Formula  Symmetry  Case  Method  Atomic volume [Å³/atom]
TaVNi6  P21/m  2 + 2 superlattice  PET-OMat-S (machine-learned potential)  12
Ga<sub>2</sub>SbAs  P3m1  1 + 1 superlattice  PBEsol  26
InAgAuCu  Pmm2  1 + 1 superlattice  PBEsol  17
TiZrHf<sub>4</sub>N<sub>2</sub>  Cmmm  2 + 2 superlattice  HSE06  17
CuIrTi<sub>2</sub>Zr<sub>2</sub>  Pmm2  2 + 2 superlattice  r2SCAN  17
Ca2SiGeO6  R-3m  2 + 2 superlattice  SCAN  10
Mo2Ag2CuAl3  P4mm  -  r2SCAN  15
BiGd<sub>4</sub>SbO<sub>4</sub>  Pmmn  2 + 2 superlattice  PBEsol  20
CdMg<sub>3</sub>Ca<sub>4</sub>  Im-3m  -  HSE06  31
TiZnMg2  P4/mmm  -  HSE06  18
Ta2SnMoS6Se2  Pm  1 + 1 superlattice  r2SCAN+rVV10  21
Ga<sub>4</sub>P<sub>2</sub>SbAs  Pm  2 + 2 superlattice  PET-OMAD-S (machine-learned potential)  23
PtSrSi<sub>2</sub>Ge  I4mm  -  HSEsol  19
Hf2Ru2SiGe  P-6m2  1 + 1 superlattice  PBEsol  16
Mo<sub>2</sub>ZnMnO<sub>8</sub>  P2  1 + 1 superlattice  r2SCAN  11
Mo<sub>4</sub>Nb  I4/m  -  SG4  16